DFT results

At the GGA-PBEsol level, alpha-quartz SiO2 (space group P3_221) shows a lowest optical phonon frequency at Γ (imaginary shown as negative) of 121.4 cm-1, a mean clamped-ion dielectric constant of 2.481, an isotropically averaged refractive index n(λ → ∞) of 1.575 and a Δn (n_e − n_o) of 0.010. When it is measured, the electronic permittivity is 2.4 (α-quartz), the refractive index is 1.55 (quartz, visible range) and the size of the birefringence is 0.009 (quartz (amethyst), single crystal).
At the MACE-MPA-0 (machine-learned potential) level, monoclinic La1 O6 Pb2 Ta1 (space group C2/m) shows a lowest optical phonon frequency at Γ (imaginary shown as negative) of -47.25 cm-1.
According to PBE+D3(BJ), hexagonal B2 N1 P1 (space group P-6m2) has a lowest optical phonon frequency at Γ (imaginary shown as negative) of -222.2 cm-1.
According to rigid-ion Morse (force field), orthorhombic ordered Sn0.5Ge0.5O2 (space group Cmmm) (-1% biaxial strain in the (001) plane) has a lowest optical phonon frequency at Γ (imaginary shown as negative) of 164.6 cm-1.